Simulation summary

| formula | symmetry | system | method | remark | result |
|---|---|---|---|---|---|
| TaZn$_{2}$ | Fd-3m, #227 | - | DFT (PBE) | - | density of states at the Fermi level 0.389 states/eV per atom; shear modulus (Hill average) 94.52 GPa; Young's modulus (Hill average) 235.4 GPa; elastic constant C11 284.7 GPa; elastic constant C12 88.42 GPa; elastic constant C44 92.18 GPa |
| CuAsH$_{4}$ | Cmmm, #65 | P = 4 GPa | r2SCAN meta-GGA | - | density of states at the Fermi level 0.162 states/eV per atom |
| AlB2-type BaGa2 | P6/mmm | - | DFT (PBE) | - | density of states at the Fermi level 0.692 states/eV per atom; mean Fermi velocity 3.027 10⁵ m/s |
| Mo2Co3Ni3 | Pmmm | on the lattice of Fe2Co3Ni3 | DFT (PBEsol) | - | density of states at the Fermi level 1.152 states/eV per atom |
| PtNi3Al4 | P4/mmm | +2.4% biaxial strain in the (001) plane | DFT (PBE) | - | density of states at the Fermi level 0.395 states/eV per atom; mean in-plane stress, positive in tension 1.705 GPa |
| TiMoTe$_{4}$ | P-6m2, #187 | P = 6 GPa | r2SCAN+rVV10 | - | density of states at the Fermi level 0.279 states/eV per atom |
| SrPd5 | P6/mmm | - | vdW-DF-cx | doubtful | density of states at the Fermi level 0.905 states/eV per atom |
| IrSe$_{2}$ | P-3m1, #164 | - | DFT-LDA | - | density of states at the Fermi level 0.602 states/eV per atom; mean Fermi velocity 4.534 10⁵ m/s |
| Cu$_{5}$CoSn$_{2}$ | Pmm2, #25 | P = 5 GPa | DFT (PBE) | - | density of states at the Fermi level 0.521 states/eV per atom |
| Cs2CrCl4 | I4/mmm | - | SCAN | - | density of states at the Fermi level 0.103 states/eV per atom; spin polarisation near the Fermi level 100 %; largest spin moment on one atom 3.775 μB |
| CdI2-type IrTe$_{2}$ | - | - | PBE+D3(BJ) | - | density of states at the Fermi level 0.579 states/eV per atom; mean Fermi velocity 6.028 10⁵ m/s |
| NbN | Fm-3m, #225 | - | DFT (PBE) | doubtful | density of states at the Fermi level 0.521 states/eV per atom; mean Fermi velocity 7.693 10⁵ m/s |